{"formula": "diamond-cubic Ge", "sg": "Fd-3m", "case": "As on Ge's site, charge +1, no free-carrier scattering, 1e20 defects/cm³, 300 K, relaxation-time approximation", "xc": "PBEsol (partly with r2SCAN force constants) + T-matrix and Boltzmann transport", "remark": "the same calculation in r2SCAN missed its lab check on dopants that give free carriers; the host's gap nearly or wholly closes in this functional", "phonon frequency (below which 50% of the heat is carried) [THz]": 1.3, "phonon mean free path (below which 50% of the heat is carried) [nm]": 470}
{"formula": "unsupported (001) nanosheet comprising 6 cationic layers of m-ZrO2 (P21/c)", "case": "with 2 × (O replaced by 2 F) on each face per 27 Å² cell", "xc": "r2SCAN+rVV10", "remark": "not checked against measurements", "spacing between cation layers 1 and 2 (counted from the surface, mean of both faces) [Å]": 2.620, "spacing between cation layers 2 and 3 (counted from the surface, mean of both faces) [Å]": 2.592, "spacing between cation layers 3 and 4 (counted from the surface, mean of both faces) [Å]": 2.600}
{"formula": "amorphous InGaZnO4", "case": "O atom (bonded to 2 In and 1 Zn; 3.52 Å from the defect) at an O vacancy holding one H (charge -1; as H on metal; the missing O was bonded to 1 In, 1 Ga and 1 Zn; nearest metals In at 1.8 Å, Zn at 1.9 Å, Ga at 2.1 Å, In at 2.7 Å and In at 3.5 Å)", "xc": "r2SCAN", "remark": "not checked against measurements; a learned potential made the glass; it may ionize in a larger cell; metals trap two of the electrons, and in HSE06 such forms are almost never as stable as charge +1; without the cell's charged background, about 0.2 eV higher per unit of positive charge; with the core hole its sign may differ", "initial-state O 1s binding-energy shift (relative to its element's mean in the defect-free film) [eV]": -0.61, "initial-state O 1s binding-energy shift (relative to the same atom without the defect) [eV]": -0.09}
{"formula": "F-43m GaAs with [Sn_Ga] = 1.4×10²¹ cm⁻³ (6.25% of Ga sites)", "case": "periodic array of neutral dopants, at the undoped r2SCAN lattice, site symmetry -43m", "xc": "r2SCAN", "remark": "not checked against measurements", "mean nearest-neighbor distance of Sn [Å]": 2.617, "displacement of Sn from the lattice site [Å]": 0.00, "mean nearest-neighbor distance of the replaced atom in the undoped host [Å]": 2.454}
{"formula": "gas-phase protolysis Ir(acac)(CO)2 + N2H4 → Ir(NH2NH)(CO)2 + Hacac", "case": "Hacac: acetylacetone (enol), acac: acetylacetonate", "xc": "ωB97M-V//ωB97X-D3(BJ)", "remark": "this method missed its lab check on activation energies", "activation enthalpy at 298 K (from separated reactants, singlet path) [kJ/mol]": 84.7}
{"formula": "Pbcn-phase HfO2 supercell with substitutional doping of 3.12 V per 100 cations and 1.56 N per 100 anions", "case": "stress-free, one quasi-random Hf31VO63N cell", "xc": "HSE06 on r2SCAN+rVV10 geometries", "remark": "not checked against measurements", "theoretical band gap (counting any defect levels) [eV]": 4.01}
{"formula": "ZnEt2 adsorbed on bare cubic TaN(100), distorted", "case": "coverage 0.65 per nm², intact", "xc": "vdW-DF2", "remark": "the same calculation in r2SCAN+rVV10 missed its lab check; the thin slab distorts; the surface is metastable, as it has a lower form", "adsorption energy (negative if bound) [eV]": -0.60}
{"formula": "wurtzite-structure AlN with 16.7% of its cation sites occupied by Lu", "case": "(0001) film at +3% biaxial strain, one quasi-random Al40Lu8N48 cell, lowest unconstrained path found for polarization reversal in 48 formula units", "xc": "LDA", "remark": "not checked against measurements", "switching barrier [meV per formula unit]": 60.9}
{"formula": "rutile-phase TiO2 containing 2 Ga in place of Ti and 1 vacant O site per 24 formula units", "case": "lowest arrangement found, stress-free, space group Amm2", "xc": "DD-PBE0 on r2SCAN+rVV10 geometries", "remark": "not checked against measurements", "theoretical band gap [eV]": 3.14}
{"formula": "one zirconium atom incorporated on the iridium sublattice of IrAl at 2.3 Å below the Al/Ir-terminated (110) face", "xc": "rev-vdW-DF2", "remark": "this method missed its lab check on pure metals", "substitution energy (Zr taken from solid Zr, Ir returned to solid Ir) [eV]": 0.67, "segregation energy (from the like site 4.4 Å deep, negative if this site is favored) [eV]": -1.46}
{"formula": "TiN(111) with a complete O monolayer at the would-be N positions and 1/3 ML of H bound to O", "case": "C atom (in C5H9N2, which has no bond to the surface; bonded to 3 H and N; one of 2 alike) of reacted 1,3-dimethylimidazol-2-ylidene (turned into C5H9N2 (with H from the slab, with no bond to the surface)), coverage 1.08 per nm²", "xc": "PBEsol ΔSCF on r2SCAN+rVV10 geometries", "remark": "its lab check passed, but had no case like this; an idealized termination; other products may be lower; the hole is probably overscreened in this small cell; a charge-transfer final state, so the main line may lie higher", "core-level C 1s binding energy (from the Fermi level, calibrated to one measured line) [eV]": 287.58}
{"formula": "a-In-Ga-O (cation ratio In:Ga = 1:2)", "case": "O atom (bonded to 2 In and 2 Ga at 1.86 to 2.33 Å), defect-free, quenched sample 1", "xc": "r2SCAN", "remark": "such values missed their lab check; a learned potential made the glass", "quadrupole coupling C_Q of ¹⁷O [MHz]": 3.07, "field-gradient asymmetry η": 0.59}
{"formula": "elementary step CH3CH(CH2)OH* + * → CH3C(CH2)OH* + H* on Ru(0001)", "xc": "r2SCAN+rVV10//rev-vdW-DF2", "remark": "the same calculation in rev-vdW-DF2 missed its lab check", "activation barrier from the adsorbed reactant [eV]": 0.38}
{"formula": "free-standing (001)-oriented anatase TiO2 film (I41/amd, 6 cation layers thick)", "case": "bare", "xc": "HSE06 on r2SCAN+rVV10 geometries", "remark": "not checked against measurements; the k-mesh can miss a band edge", "ionisation energy (mean of both faces) [eV]": 7.49, "electron affinity (mean of both faces) [eV]": 4.17, "theoretical band gap (counting any surface states) [eV]": 3.32}
{"formula": "2H-WSe2", "case": "Fe interstitial (Fe_i)", "xc": "r2SCAN+rVV10 with HSE06 band edges", "remark": "a lower state may be missing; unreliable, as a larger cell changes the relaxation energy greatly", "relaxation energy (hole capture at charge 0) [eV]": 0.19, "mean phonon energy (hole capture at charge 0) [meV]": 25}
{"formula": "aqueous cleavage of the Ge-Si bond of Ge(OSiH3)2(SiH3)-SiH3 (a cluster model of SiGe under its native oxide) by water", "case": "3 further explicit waters, in pure water, direct path with no adduct", "xc": "PBE0-D3(BJ)/SMD//B3LYP-D4", "remark": "this method missed its lab check", "Gibbs energy of the reactant complex relative to the separated reactants (25 °C) [kJ/mol]": 18.0, "Gibbs energy of the first transition state relative to the separated reactants (Ge-O forms, Ge-Si breaks and H transfer, 25 °C) [kJ/mol]": 150.5, "Gibbs energy of the intermediate relative to the separated reactants (with the bond broken and a new group on the center, 25 °C) [kJ/mol]": 145.8, "Gibbs energy of the product complex relative to the separated reactants (25 °C) [kJ/mol]": 5.6}